Computed values

crystal, symmetry, method, result
SrGaGe, P3m1, r2SCAN, Sr 4d contribution to N(EF) in states per eV per Sr atom 0.52; Ga 4s contribution to N(EF) in states per eV per Ga atom 0.041; Ga 4p contribution to N(EF) in states per eV per Ga atom 0.25; Ge 4s contribution to N(EF) in states per eV per Ge atom 0.021; Ge 4p contribution to N(EF) in states per eV per Ge atom 0.24
Ba2LaInSe4, No. 10, r2SCAN+rVV10, average volume per atom 33.1 Å³/atom
DyMn2Si2, No. 139, r2SCAN, "largest local spin moment inside an atomic sphere, neglecting 4f moments 2.36 μB"
Cs2Bi3, Fmmm, r2SCAN+rVV10, Bader partial charge averaged over Cs sites 0.69 e; Bader partial charge averaged over Bi sites -0.46 e
ScMgPt5Si2, No. 123, r2SCAN, L* 84; CIELAB a* 1; b* 10; CIELAB chroma C* 10
AuBi3, No. 11, r2SCAN+rVV10, nearest-neighbour Au–Bi distance 2.87 Å
HoOs2, No. 194, r2SCAN, rigidity modulus 49.5 GPa; E-modulus 139 GPa; Poisson coefficient 0.40; mass density 17.1 g/cm^3; bulk modulus B 230 GPa; universal anisotropic index 0.07
La2FeIr4P3, P-4m2, r2SCAN, Bader partial charge averaged over La sites 1.59 e; Bader partial charge averaged over Fe sites 0.54 e; Bader partial charge averaged over Ir sites -0.72 e; Bader partial charge averaged over P sites -0.29 e
RhIr2Si2, No. 164, r2SCAN, "mean ε2 over 800–2500 nm (interband only, no Drude term) 18"
C15H9NO3, P-1, r2SCAN with spin–orbit coupling, valence-band spin splitting 0.00 meV; spin-splitting parameter α of the valence band 0.00 eV Å; spin splitting ΔCB 0.00 meV; spin-splitting coefficient α for conduction electrons 0.00 eV Å
RbAg2Hg2F7, No. 71, r2SCAN shifted to the HSE06 gap, static refractive index n(0) 1.72; high-frequency dielectric constant ε∞ 2.96; real refractive index (589 nm) 1.78; double refraction at long wavelengths 0.057; Δn(589 nm) 0.082; photon energy hν at the 1 per micron onset of direct absorption 2.51 eV
ZnAs, Pbca, r2SCAN, rigidity modulus 44.4 GPa; E-modulus 111 GPa; Poisson coefficient 0.25; mass density 6.00 g/cm^3; bulk modulus B 72.5 GPa; universal anisotropic index 0.24
Rb3UNp2S6, No. 12, r2SCAN+rVV10, electron density-of-states effective mass 0.61 m₀; Nc at room temperature 1.2e+19 cm^-3; energy difference from the first conduction band to the next with the same spin 0.39 eV; energy separation to the opposite-spin conduction band minimum 0.48 eV; hole effective mass mh* 2.9 m₀; mh* (DOS) 5.6 m₀
Mg3PdAu, No. 63, r2SCAN, formation energy per atom -0.56 eV atom⁻¹
Y2RhPt3In2, No. 156, r2SCAN, imaginary part of the dielectric constant due to interband transitions at 3 eV 10; imaginary part of the dielectric constant due to interband transitions at 5 eV 8.4
HfRhSi, No. 62, r2SCAN, R at λ = 450 nm 44 %; R at λ = 550 nm 50 %; R at λ = 633 nm 54 %; R at λ = 650 nm 53 %
CaIn5, Cmmm, r2SCAN, R at λ = 450 nm 81 %; R at λ = 550 nm 81 %; R at λ = 633 nm 82 %; R at λ = 650 nm 82 %
K2AgAsO4, No. 82, r2SCAN shifted to the HSE06 gap, n(E ⊥ c) at 589 nm 1.74; refractive index n in the crystallographic c direction at λ = 589 nm 1.72
K2PdPuO6, No. 139, r2SCAN, formation energy per atom -1.81 eV atom⁻¹
NpSi, Pnma, r2SCAN, R at λ = 450 nm 44 %; R at λ = 550 nm 45 %; R at λ = 633 nm 45 %; R at λ = 650 nm 46 %
LaFeCo2, R-3m, r2SCAN, maximum ρλ over the transport axes 45.2 ×10⁻¹⁶ Ω m²
Fr2SeI4, No. 139, r2SCAN+rVV10, electron eff. mass (ab plane) 0.39 m₀
PuGa4, No. 74, r2SCAN, imaginary part of the dielectric constant due to interband transitions at 0.5 eV 105; imaginary part of the dielectric constant due to interband transitions at 0.75 eV 77; imaginary part of the dielectric constant due to interband transitions at 1 eV 63; imaginary part of the dielectric constant due to interband transitions at 1.25 eV 56; imaginary part of the dielectric constant due to interband transitions at 1.5 eV 49; imaginary part of the dielectric constant due to interband transitions at 2 eV 37
CaMo(BO3)2, C2/c, r2SCAN+U, average spin moment ms per Mo site including the moments it induces 2 μB